First-principles data

InGaZnO4 in the amorphous phase, Zn atom (bonded to 4 O; 2.65 Å from the defect) at an O vacancy holding two H (charge +2; as one H on metal and a hydroxyl; the missing O was bonded to 1 Ga and 3 Zn; nearest metals Zn at 1.8 Å, Zn at 1.9 Å, Zn at 2.7 Å, Ga at 3.1 Å and In at 3.4 Å) by DFT-r2SCAN (remark: such values missed their lab check; a learned potential made the glass) → ⁶⁷Zn quadrupole coupling C_Q (eQV_zz/h) -22.5 MHz, EFG asymmetry parameter η 0.78
bare amorphous HfO2, reaction Hf(NEtMe)4 → Hf(NEtMe)3* + NEtMe* (Hf(NEtMe)4 = tetrakis(ethylmethylamido)hafnium), 1.19 nm² cell, gas at 10 Pa by transition-state theory on optB88-vdW//r2SCAN+rVV10 (remark: r2SCAN+rVV10 missed its lab check on sticking probabilities; crowded by its periodic images; one patch of a glass that a learned potential made; the adsorbed molecule has a nearly broken bond) → activation energy of the reaction from the adsorbed state, from the local Arrhenius slope at 250 °C 0.38 eV, log10 of the forward rate constant from the adsorbed state (s⁻¹) at 250 °C 8.4